First-principles data

Al(N(CH₃)₂)3 + TiBr₄ → Al(N(CH₃)₂)3Br + TiBr₃ (all species adsorbed, γ-TiAl(110), Al termination) was studied in rev-vdW-DF2 (remark: this method missed its lab check; the program warned about an electronic state), where its activation energy relative to the separately adsorbed reactants equals 0.95 eV. Co_Hf in monoclinic hafnium dioxide [P2₁/c, no. 14] (charge +1, spin 1, about C1 symmetry, nucleus: Hf with 7 O at 2.03 to 2.37 Å, 4.1 Å from the atom with the most spin) was studied in DD-PBE0 on HSE06 geometries (remark: hardly checked against measurements for such a metal; a lower, rearranged state exists; the ground state is unsure; the isotropic part lacks core polarization), where its ¹⁷⁷Hf Fermi contact hyperfine interaction equals -5.70 MHz and its b(¹⁷⁷Hf) in A∥ = a + 2b equals -0.35 MHz.